## FePt3Ni2 in P2/m, #10
PBE results
average DOS within approximately ±0.4 eV of the Fermi level: 1.164 states/eV per atom
spin polarisation near the Fermi level: -38.22 %
largest on-site spin moment: 3.036 μ_B

## Nb3WO8 in Cmmm
PBEsol results
average DOS within approximately ±0.4 eV of the Fermi level: 0.461 states/eV per atom